* c-silicon, substitutional N, charge 0, spin 1/2, about C3v symmetry, nucleus: Si with 4 Si at 2.35 to 2.36 Å, 5.83 Å from the atom with the most spin, mean of 3 alike: HSE Voronoi atomic spin population ρ 0.018 electrons, integrated s spin density inside the atomic PAW sphere 0.002 electrons, integrated p spin density inside the atomic PAW sphere 0.006 electrons
* 4H-silicon carbide, C-site B paired with interstitial O, 4H polytype, charge +2, spin 1/2, on the quasi-cubic site of C, about Cs symmetry, nucleus: Si with 3 C at 1.84 to 1.86 Å and 1 B at 1.96 Å, 1.96 Å from the atom with the most spin, mean of 2 alike: r2SCAN on HSE06 geometries Voronoi atomic spin population ρ 0.080 electrons